Computed values

CaPt5Sb2 (space group Immm); r2SCAN; imaginary dielectric function ε_2 (interband only) at 3 eV 9.1; imaginary dielectric function ε_2 (interband only) at 5 eV 7.3
Pd2Ga (space group Pnma); r2SCAN; imaginary dielectric function ε_2 (interband only) at 0.5 eV 63; imaginary dielectric function ε_2 (interband only) at 0.75 eV 37; imaginary dielectric function ε_2 (interband only) at 1 eV 28; imaginary dielectric function ε_2 (interband only) at 1.25 eV 33; imaginary dielectric function ε_2 (interband only) at 1.5 eV 30; imaginary dielectric function ε_2 (interband only) at 2 eV 18
Ti2Mn2RuIrSi2 (space group P-4m2); r2SCAN; imaginary dielectric function ε_2 (interband only) at 0.5 eV 11; imaginary dielectric function ε_2 (interband only) at 0.75 eV 5.7; imaginary dielectric function ε_2 (interband only) at 1 eV 0.68; imaginary dielectric function ε_2 (interband only) at 1.25 eV 4.4; imaginary dielectric function ε_2 (interband only) at 1.5 eV 7.7; imaginary dielectric function ε_2 (interband only) at 2 eV 23
MoIrPt (space group Imm2); r2SCAN; imaginary dielectric function ε_2 (interband only) at 3 eV 32; imaginary dielectric function ε_2 (interband only) at 5 eV 9.7
Na2PdPtIn4 (space group Amm2); r2SCAN; imaginary dielectric function ε_2 (interband only) at 0.5 eV 57; imaginary dielectric function ε_2 (interband only) at 0.75 eV 41; imaginary dielectric function ε_2 (interband only) at 1 eV 28; imaginary dielectric function ε_2 (interband only) at 1.25 eV 29; imaginary dielectric function ε_2 (interband only) at 1.5 eV 23; imaginary dielectric function ε_2 (interband only) at 2 eV 15
Sc8Ni2Rh (space group C2/m); r2SCAN; imaginary dielectric function ε_2 (interband only) at 0.5 eV 53; imaginary dielectric function ε_2 (interband only) at 0.75 eV 38; imaginary dielectric function ε_2 (interband only) at 1 eV 30; imaginary dielectric function ε_2 (interband only) at 1.25 eV 23; imaginary dielectric function ε_2 (interband only) at 1.5 eV 22; imaginary dielectric function ε_2 (interband only) at 2 eV 16
Ag5Zn4Al (space group P4/mmm); r2SCAN; imaginary dielectric function ε_2 (interband only) at 3 eV 12; imaginary dielectric function ε_2 (interband only) at 5 eV 2.7
Ba10As4O3 (space group I4/mmm); r²SCAN+rVV10; imaginary dielectric function ε_2 (interband only) at 3 eV 8.9; imaginary dielectric function ε_2 (interband only) at 5 eV 4.6
Ba2AuS (space group Pmmn); r²SCAN+rVV10; imaginary dielectric function ε_2 (interband only) at 0.5 eV 11; imaginary dielectric function ε_2 (interband only) at 0.75 eV 15; imaginary dielectric function ε_2 (interband only) at 1 eV 9.9; imaginary dielectric function ε_2 (interband only) at 1.25 eV 9.2; imaginary dielectric function ε_2 (interband only) at 1.5 eV 2.6; imaginary dielectric function ε_2 (interband only) at 2 eV 0.64
CaYNi2P2 (space group P-3m1); r2SCAN; imaginary dielectric function ε_2 (interband only) at 3 eV 5.0; imaginary dielectric function ε_2 (interband only) at 5 eV 7.9
BaIrBi2 (space group Cmcm); r²SCAN+rVV10; imaginary dielectric function ε_2 (interband only) at 3 eV 8.2; imaginary dielectric function ε_2 (interband only) at 5 eV 10
InZrS2 (space group R-3m); r²SCAN+rVV10; imaginary dielectric function ε_2 (interband only) at 0.5 eV 15; imaginary dielectric function ε_2 (interband only) at 0.75 eV 17; imaginary dielectric function ε_2 (interband only) at 1 eV 22; imaginary dielectric function ε_2 (interband only) at 1.25 eV 9.7; imaginary dielectric function ε_2 (interband only) at 1.5 eV 5.1; imaginary dielectric function ε_2 (interband only) at 2 eV 3.2